Simulation summary

Q: What does r²SCAN+rVV10 with independent particles and HSE06's gap give for K3CuAu2As2 [C2/m]?
A: The high-frequency dielectric constant ε∞ in the independent-particle approximation is 8.50, the polarization-dependent absorption edge shift is 1.09 eV, the maximum theoretical power conversion efficiency (PCE) of a solar absorber layer 500 nm thick is 30.0 % and the abs. coeff. (589 nm) is 9.24 per μm.